Simulation summary

1. Nb6MnMg [Pm-3]: rMS-RPBEl calculated band gap 0.00 eV
2. C2F6Hg2O6S2 [P-1], at 1.5 GPa: r²SCAN+D4 calculated band gap 3.97 eV
3. Hf2S2TeSe [Imm2], with the lattice vectors of Re2S2TeSe: r2SCAN meta-GGA calculated band gap 0.00 eV
4. La2Bi [I4/mmm], on the lattice of La2Sb: DFT (PBEsol) calculated band gap 0.00 eV